First-principles data

(0001)-oriented β-Si3N4 with surface concentrations of 6.0 × 10¹⁴ NH2/cm² and 6.0 × 10¹⁴ NH/cm², surface N atom (bonded to 2 H and Si, and to In of the adsorbate; donating an H bond to N; level with the adsorbate-free surface's top heavy atom; one of 2 alike) beside the adsorbed product of the step N-InMe2* + NH3 → N-InMe(NH2)* + CH4 (earlier: InMe3 binds at N-H and loses Me as CH4), at a coverage of 0.67/nm²; r2SCAN ΔSCF on r2SCAN+rVV10 geometries (remark: its lab check passed, but had no case like this; the product may have lower forms); core-level N 1s binding energy (from the vacuum level of the adsorbate-free surface, calibrated to one measured line): 402.73 eV; core-level N 1s binding-energy shift (relative to the substrate's own line): 2.31 eV; initial-state part of the N 1s shift (relative to the substrate's own line): 1.59 eV; final-state (screening) part of the N 1s shift (relative to the substrate's own line): 0.72 eV
a-SiO2 functionalized with OH at 4.1 groups/nm², N atom (in C6H16HfN2; bonded to 2 C and Hf; one of 2 alike) of the adsorbed product of the step O-H* + O-Hf(NEtMe)3* → (O)2Hf(NEtMe)2* + HNEtMe (earlier: Hf(NEtMe)4 binds at O-H and loses NEtMe as HNEtMe), at a coverage of 0.69/nm²; r2SCAN ΔSCF on r2SCAN+rVV10 geometries (remark: its lab check passed, but had no case like this; one small patch, and a learned potential made the glass; the surface is metastable, as it has a lower form; the product may have lower forms); core-level N 1s binding energy (from the vacuum level of the adsorbate-free surface, calibrated to one measured line): 403.24 eV
bare AlN(10-10), surface N atom (bonded to 3 Al, and to C of the adsorbate; 0.2 Å above the adsorbate-free surface's top heavy atom) beside intact adsorbed acetylacetone (enol), coverage 1.08 per nm²; HSE06 ΔSCF on r2SCAN+rVV10 geometries (remark: its lab check passed, but had no case like this; at best metastable, as a reacted form is lower); core-level N 1s binding energy (from the vacuum level of the adsorbate-free surface, calibrated to one measured line): 402.63 eV; core-level N 1s binding-energy shift (relative to the substrate's own line): 1.51 eV
clean TiN(100) surface, N atom (bonded to 3 F, and to Ti of the surface) of intact adsorbed NF3, at a coverage of 0.86/nm²; r2SCAN ΔSCF on r2SCAN+rVV10 geometries (remark: its lab check passed, but had no case like this; at best metastable, as a reacted form is lower); core-level N 1s binding energy (from the Fermi level, calibrated to one measured line): 405.15 eV; core-level N 1s binding-energy shift (relative to the substrate's own line): 7.93 eV; initial-state part of the N 1s shift (relative to the substrate's own line): 9.27 eV; final-state (screening) part of the N 1s shift (relative to the substrate's own line): -1.34 eV
clean Ru(0001), N atom (in C8H20N2Si; bonded to H, C and Si, and to Ru of the surface) of reacted SiH2(NHtBu)2 (split into C8H21N2Si (on Ru) and H (on Ru)), at a coverage of 0.63/nm²; PBEsol ΔSCF on r2SCAN+rVV10 geometries (remark: its lab check passed, but had no case like this; other products may be lower); core-level N 1s binding energy (from the Fermi level, calibrated to one measured line): 398.58 eV